Calculated properties

Calculations on a pair of neutral Br and Lu atoms in vacuum (lowest-energy state found, zero impact parameter, as a function of c.m. collision energy) with scalar-relativistic r2SCAN (remark: not checked against measurements) yield a turning-point distance for a collision energy of 1 eV of 1.864 angstrom, a turning-point distance for a collision energy of 3 eV of 1.801 angstrom, a turning-point distance for a collision energy of 10 eV of 1.654 angstrom, a turning-point distance for a collision energy of 30 eV of 1.442 angstrom, a turning-point distance for a collision energy of 100 eV of 1.158 angstrom and a turning-point distance for a collision energy of 300 eV of 0.910 angstrom.
With PBE0-D3(BJ), we obtain for the gas-phase reaction La(mmp)3 → La(mmp)2 + mmp (mmp: 1-methoxy-2-methyl-2-propoxo) (remark: not checked against measurements; the functionals disagree widely) a bond-breaking enthalpy at 298 K of 496.1 kJ/mol and a ΔrS(298 K, 1 bar) of 209 J/(mol K).
Calculations on N on O's site in amorphous In-Ga-Zn oxide (In:Ga:Zn = 2:1:3) (at an O site originally bonded to Zn at 1.88 Å, Zn at 1.92 Å, In at 2.04 Å, Fermi level at the conduction band minimum, against ½N2 and ½O2) with HISS (remark: a learned potential made the glass; not checked against measurements, and a related check on crystals missed; one site in one model; includes a lasting rearrangement of the glass) yield a formation energy in charge state +1 of 4.93 eV.
With CCSD(T)//ωB97X-D3(BJ), we obtain for the vapor-phase oxidative addition (OA) step RhH(CO)3 + SiH2Cl2 → RhH(SiH2Cl)Cl(CO)3 (remark: the same calculation in ωB97M-V missed its lab check on transition metals' reaction enthalpies) a ΔH_r(T = 298 K) of -0.8 kJ/mol.
With LAK on r2SCAN geometries, we obtain for an O atom (bonded to 3 In and 1 Zn; 3.37 Å from the defect) at an O vacancy holding one H (charge +1; as H on metal; the missing O was bonded to 4 In; nearest metals In at 2.1 Å, In at 2.2 Å, In at 2.8 Å, Zn at 3.2 Å and In at 3.2 Å) in amorphous In-Zn-O with In:Zn = 1:1 (remark: such values missed their lab check; a learned potential made the glass; includes a lasting rearrangement of the glass) a ¹⁷O C_Q of -2.36 MHz.
Calculations on aqueous [Co(NO3)(OH)(H2O)4] (octahedral, quartet, ligand bound by 1 O; ligand, in any protonation state: nitrate) with ωB97M-V/SMD//B3LYP-D4 with no outer waters yield a Co-O(ligand) bond order (Wiberg) of 0.13, a bond order between cobalt and coordinated OH⁻ from Wiberg analysis of 0.35, a lowest Wiberg index between cobalt and an aqua ligand of 0.13 and a max. WBI(Co–OH2) of 0.15.
With optB88-vdW//rev-vdW-DF2, we obtain for the reaction SiHF2* → SiHF* + F* on Mo/Si-terminated tetragonal MoSi2(110) (remark: the same calculation in rev-vdW-DF2 missed its lab check) an E_TS − E_IS, with the adsorbed reactant as initial state of 0.62 eV.
Calculations on the reaction CH2C(CH2)O* → CH2C(CH)O* + H* on Ru(10-15) with optB88-vdW//rev-vdW-DF2 (remark: not checked against measurements) yield a reaction energy with each species adsorbed separately of 0.02 eV.
With LC-ωPBE-D3(BJ)/SMD//B3LYP-D4, we obtain for the aqueous reaction Si(OH)2(OSiH3)(CH2CH2CH3) + H2O → Si(OH)3(CH2CH2CH3) + SiH3(OH) (undissociated molecules at 1 mol/L in pure water, no explicit solvent) (remark: checked against only a few measurements) a reaction Gibbs energy Δ_rG at 25 °C of 9.1 kJ/mol.
Calculations on an O atom (neighbours In at 2.08 Å (which has 5 O), In at 2.21 Å (6 O), In at 2.27 Å (4 O), In at 2.35 Å (6 O); 3.32 Å from the defect) at an O vacancy (charge +1; the missing O was bonded to 3 In; nearest metals In at 2.0 Å, In at 2.1 Å, In at 2.5 Å, In at 3.4 Å and In at 3.7 Å) in amorphous In2O3 with LAK on r2SCAN geometries (remark: not checked against measurements; a learned potential made the glass; this form is never the stable one in HSE06) yield a ¹⁷O Fermi contact term of -38.1 MHz, a principal value of A(¹⁷O) with the smallest magnitude of -26.2 MHz, a ¹⁷O hyperfine principal value (intermediate in magnitude) of -26.6 MHz and a principal ¹⁷O hyperfine coupling constant of largest magnitude of -61.5 MHz.
With r2SCAN+rVV10, we obtain for rutile TiO2 ((001) film strained 50% of the way to the lattice of SnO2, space group I-4) (remark: not checked against measurements; its symmetry isn't settled) an average Ti–ligand bond length of 1.957 angstrom, a smallest nearest-neighbor distance around Ti of 1.891 angstrom, an effective coordination number (ECoN) of Ti of 5.8, a greatest distance of any Ti atom from its ideal site of 0.10 angstrom and a greatest distance of any O atom from its ideal site of 0.00 angstrom.
With r2SCAN+rVV10, we obtain for the band of the rock of CH3 bonded to O (16 modes per cell) on OCH3-terminated α-cristobalite SiO2(101) (4.9 OCH3/nm²) (in-plane cell area of 1.6 nm²) (remark: not checked against measurements) an absolute IR intensity A per cell (E-field perpendicular to the surface) of 290 km/mol.